Computed values

Q: What does r²SCAN give for RhCuO2 in #194 (temperature: 300)?
A: The τ_4ph⁻¹/τ_tot⁻¹ for heat-carrying modes (r2SCAN-BTE, T = 300 K) is 13 % and the phonon mean free path at 50% cumulative lattice thermal conductivity at 300 K (BTE, r2SCAN) is 141.5 nm.

Task: estimate the r²SCAN+rVV10 result for Ba2P7Br in #11.
Answer: τ_4ph⁻¹/τ_tot⁻¹ for heat-carrying modes (r2SCAN-BTE, T = 300 K) 14 % and LTC in the direction of easiest heat flow at 300 K from the phonon Boltzmann equation at the r2SCAN level 1.30 W m⁻¹ K⁻¹

Q: What does r²SCAN give for Mg3ZrN3F in Pm-3m (temperature: 300)?
A: The τ_4ph⁻¹/τ_tot⁻¹ for heat-carrying modes (r2SCAN-BTE, T = 300 K) is 9 % and the phonon mean free path at 50% cumulative lattice thermal conductivity at 300 K (BTE, r2SCAN) is 67.2 nm.

Q: What does r²SCAN give for delafossite AlCuO2 in #166 (temperature: 300)?
A: The τ_4ph⁻¹/τ_tot⁻¹ for heat-carrying modes (r2SCAN-BTE, T = 300 K) is 11 % and the phonon mean free path at 50% cumulative lattice thermal conductivity at 300 K (BTE, r2SCAN) is 77.1 nm.

Q: What does r²SCAN+rVV10 give for RbP in #19 (temperature: 300)?
A: The τ_4ph⁻¹/τ_tot⁻¹ for heat-carrying modes (r2SCAN-BTE, T = 300 K) is 9 % and the phonon mean free path at 50% cumulative lattice thermal conductivity at 300 K (BTE, r2SCAN) is 6.3 nm.

Q: What does r²SCAN+rVV10 give for YbBr2 in Pnnm?
A: The τ_4ph⁻¹/τ_tot⁻¹ for heat-carrying modes (r2SCAN-BTE, T = 300 K) is 18 % and the LTC in the direction of easiest heat flow at 300 K from the phonon Boltzmann equation at the r2SCAN level is 1.21 W m⁻¹ K⁻¹.

Q: What does r²SCAN give for PdPbF4 in #140 (temperature: 300)?
A: The τ_4ph⁻¹/τ_tot⁻¹ for heat-carrying modes (r2SCAN-BTE, T = 300 K) is 14 % and the phonon mean free path at 50% cumulative lattice thermal conductivity at 300 K (BTE, r2SCAN) is 12.0 nm.

Task: estimate the r²SCAN result for InCuGe2P4 in #82 (temperature: 300).
Answer: τ_4ph⁻¹/τ_tot⁻¹ for heat-carrying modes (r2SCAN-BTE, T = 300 K) 9 % and phonon mean free path at 50% cumulative lattice thermal conductivity at 300 K (BTE, r2SCAN) 282.1 nm